{"formula": "triclinic FeMn2Cl7", "sg": "P1", "xc": "r²SCAN+rVV10", "energy of formation [eV per atom]": -1.44}
{"formula": "tetragonal La2O2Br", "sg": "I4/mmm", "xc": "r²SCAN+D3", "energy of formation [eV per atom]": -3.18}
{"formula": "rhombohedral WBe4N4", "sg": "R3m", "xc": "GGA-PBE", "energy of formation [eV per atom]": -0.90}
{"formula": "monoclinic FeSbOF6", "sg": "Cc", "xc": "PBE+U", "energy of formation [eV per atom]": -2.43}
{"formula": "rhombohedral Sc2LiCsS4", "sg": "R-3m", "xc": "r²SCAN+rVV10", "energy of formation [eV per atom]": -2.02}
{"formula": "trigonal Co4Li3O8", "sg": "P-3m1", "xc": "r²SCAN", "energy of formation [eV per atom]": -1.60}
{"formula": "orthorhombic RhLaGe2", "sg": "Cmcm", "xc": "r²SCAN", "energy of formation [eV per atom]": -0.93}
{"formula": "orthorhombic LiAsO3", "sg": "Fddd", "xc": "r²SCAN", "energy of formation [eV per atom]": -1.67}